Simulation summary

α-cristobalite SiO$_2$(101) surface with a coverage of 4.9 F/nm², etch step (*O)3SiF + Cl(g) → (*O)2SiClF + *O• (Cl• breaking the Si-O back bond, from the Si side), 1.63 nm² slab model; HSE06-D3(BJ)//r²SCAN+rVV10 with a ωB97M-V cluster correction (remark: not checked against measurements; without the halogen atom's spin-orbit coupling); adsorption energy before reaction (negative if bound): -0.12 eV; reaction energy (from the separated reactants to the product): 1.13 eV
Si(100)-2×1 with the dangling bond of every dimer atom saturated by one H, etch step (*Si)2(*SiH)SiF + HF(g) → (*Si)2SiF2 + *SiH2 (HF breaking the Si-Si dimer bond; doped with As; As in place of a subsurface Si, two bonds from the site), 1.18 nm² slab model; HSE06-D3(BJ)//r²SCAN+rVV10 (remark: not checked against measurements; a state is metallic, and so sensitive to the k-mesh; its electronic state is in doubt); adsorption energy before reaction (negative if bound): -0.33 eV